First-principles data

Within r2SCAN+U, monoclinic NiFe2Cl8 (space group C2/m) is found to have a ΔHf of -1.00 eV per atom.
Within r2SCAN+U, TbMnCrO6 (space group Cmcm) is found to have a ΔHf of -2.35 eV per atom.
Hf2HgSe (space group P63/mmc) was studied in DFT (r2SCAN), where its ΔHf equals -0.61 eV per atom.
Within r2SCAN+rVV10, RuIrF8 (space group C2) is found to have a ΔHf of -1.76 eV per atom.